Calculated properties

When Sc4Ga2O [I4/mmm] is calculated with DFT (r2SCAN), the elastic shear modulus is 60 GPa and the Young's modulus E is 149 GPa. When a rhombohedral Ti₅Al₂C₃(0001)/TiSi₂(001) [Fddd] stack is calculated with r²SCAN+rVV10, the work of separation (WoS) is 4.15 J m-2, the shortest interfacial contact distance is 2.51 angstrom and the contact potential V_c is 1.01 eV. We ran r²SCAN+rVV10 on a cubic TiN(100)/cubic CaO(100) stack and found that its shortest interfacial contact distance is 2.12 angstrom and its interface dipole potential step ΔV is 1.32 eV. When a rock-salt MgO(100)/cubic ZnSe(110) stack is calculated with r²SCAN+rVV10, the work of separation (WoS) is 0.281 J m-2, the shortest interfacial contact distance is 2.95 angstrom and the interface dipole potential step ΔV is -0.0435 eV. We ran r²SCAN+rVV10 on Im-3m Fe(110) on P-3m1 PdTe2(0001), fit 2 and found that its work of separation (WoS) is 2.23 J m-2, its shortest interfacial contact distance is 2.59 angstrom and its contact potential V_c is 0.185 eV. When a tetragonal HfSiS(001)/cubic RbCl(100) stack, coincidence cell 2 is calculated with r²SCAN+rVV10 (remark: this method failed a lab check: work of separation), the work of separation (WoS) is 0.217 J m-2. When an orthorhombic Ta₅B₆(111)/hexagonal SrCuAs(10-10) stack is calculated with r²SCAN+rVV10 with HSE06 band edges (remark: this method failed a lab check: a barrier's change between two metals on one substrate), the φ_Bn is 0.599 eV and the φ_Bp is -0.0745 eV. We ran r²SCAN+rVV10 with HSE06 band edges on a tetragonal Pd₄Se(100)/orthorhombic InGaN₂(010) [wurtzite (10-10)] stack, coincidence cell 2 (remark: this method failed a lab check: a barrier's change between two metals on one substrate) and found that its φ_Bn is 0.683 eV and its φ_Bp is 0.911 eV. We ran r²SCAN+rVV10 on a tetragonal Sn(110)/half-Heusler TaRuSb(110) stack and found that its shortest interfacial contact distance is 2.74 angstrom and its interface dipole potential step ΔV is 0.471 eV. We ran r²SCAN+rVV10 with HSE06 band edges on P6/mmm TiB2(0001) on Cmcm CaSO4(001) (remark: this method failed a lab check: a barrier's change between two metals on one substrate) and found that its φ_Bn is 2.65 eV and its φ_Bp is 5.57 eV. When hexagonal BeO(11-20)/monoclinic Nb₂O₅(001) is calculated with r²SCAN+rVV10 with HSE06 band edges, the valence band lineup (BeO measured from Nb₂O₅) is -0.223 eV and the conduction band lineup (BeO measured from Nb₂O₅) is 5.27 eV. When a hcp Tl(0001)/bcc Ta(111) stack is calculated with r²SCAN+rVV10, the work of separation (WoS) is 2.33 J m-2, the shortest interfacial contact distance is 2.95 angstrom and the contact potential V_c is -0.290 eV.